* La2ZnPtO6 in P21/c, neutral Pt vacancy, Pt-rich: r2SCAN formation energy before geometry optimization 7.71 eV
* BaTiO3(100) [Amm2] on Sr2ZnN2(001) [I4/mmm]: r2SCAN+rVV10 interface dipole barrier 4.42 eV
* orthorhombic PtLu in #62: r2SCAN platinum electric field gradient (Vzz) 16.3 ×10²¹ V/m², ηQ(Pt) 0.90
* tetragonal InScY in #107: r2SCAN Curie–Weiss temperature 402 K
* tetragonal IrRh4Cr3 in #139: r2SCAN with spin–orbit coupling orbital moment of Rh for c-axis magnetisation 0.018 μ_B, orbital moment of Ir for c-axis magnetisation 0.138 μ_B, Ir orbital moment for magnetization along the a axis 0.119 μ_B
* monoclinic ZnBa2SbP in #11: r2SCAN with spin–orbit coupling (remark: The undoped crystal's own electrons and holes change the coefficient by 10 μV/K or more up to 10¹⁸ per cm³ at 600 K and up to 10¹⁹ at 900 K, and the second set's often at heavier doping and lower temperature too. Those values hang on the gap, and on giving electrons and holes the same relaxation time. r2SCAN usually makes a gap too narrow. HSE06 gives these bands a gap of 0.92 eV) undoped Seebeck coefficient at 300 K 410 μV K⁻¹
* triclinic RuCoCa2O6 in #2: r2SCAN+U shifted to the HSE06 gap n (λ = 589 nm, E at 49° to b) 2.81, index of refraction at 589 nm for light polarized 43° from the c-axis 2.88, principal refractive index at 589 nm (40° from a) 3.35
* orthorhombic CuLuEuS3 in #63: r2SCAN+U Curie point temperature 6.7 K, spin-wave stiffness constant D 2.3 meV Å²
* monoclinic lutetium hafnate in #12, valence-band holes: HSE06 with spin–orbit coupling thermopower at 300 K for a doping level of 1e+18 cm⁻³ 616 μV K⁻¹, thermopower at 300 K for a doping level of 1e+19 cm⁻³ 420 μV K⁻¹, thermopower at 300 K for a doping level of 1e+20 cm⁻³ 234 μV K⁻¹, thermopower at 300 K for a doping level of 1e+21 cm⁻³ 114 μV K⁻¹
* tetragonal NiFeZrSc in #99: r2SCAN with spin–orbit coupling orbital moment of Zr for c-axis magnetisation -0.011 μ_B, orbital moment of Fe for c-axis magnetisation 0.025 μ_B, orbital moment of Ni for c-axis magnetisation 0.008 μ_B, Zr orbital moment for magnetization along the a axis -0.009 μ_B
* tetragonal Ba5Sb2OSe in #123, electron carriers: HSE06 with spin–orbit coupling thermopower at 900 K for a doping level of 1e+18 cm⁻³ -500 μV K⁻¹, thermopower at 900 K for a doping level of 1e+19 cm⁻³ -316 μV K⁻¹, thermopower at 900 K for a doping level of 1e+20 cm⁻³ -157 μV K⁻¹, thermopower at 900 K for a doping level of 1e+21 cm⁻³ -100 μV K⁻¹
* orthorhombic Al2CoFe in #51: r2SCAN with spin–orbit coupling m_orb(Co) for M ∥ b 0.026 μ_B, Fe orbital moment for magnetization along the a axis 0.055 μ_B, Co orbital moment for magnetization along the a axis 0.029 μ_B